Computed values

Within PBEsol, SrAuGe3 (strontium gold germanide) [I4mm, No. 107] is found to have a logarithmically averaged phonon energy ħω_log of 10.7 meV, a clean-limit London penetration depth of 48 nm, a ξ0 (clean limit) of 1155 nm and a λep⟨(ħω)²⟩ of 104 meV².
Tl4Ca2O3 (thallium calcium oxide) [P-3m1, No. 164] was studied in r2SCAN, where its volume per atom equals 21.0 Å³/atom.
Ca3LuPd4 [Im-3m] was studied in r2SCAN, where its enthalpy of formation equals -0.72 eV per atom.
rock-salt HoAs was studied in PBEsol, where its PBEsol temperature derivative of pressure at constant volume and 300 K equals 2.47 MPa/K.